Computed values

Q: What does DD-PBE0 on HSE06 geometries give for a complex of C incorporated on the N sublattice and B incorporated on the Al sublattice (CN–BAl) in AlN (charge +2, spin 1/2, about Cs symmetry, nucleus: Al with 4 N at 1.88 to 1.93 Å, 4.97 Å from the atom with the most spin, mean of 2 alike) (remark: the isotropic part lacks core polarization)?
A: The isotropic component of the aluminum-27 hyperfine interaction is 4.54 MHz and the b(²⁷Al) = (A_∥ − A_iso)/2 is 0.57 MHz.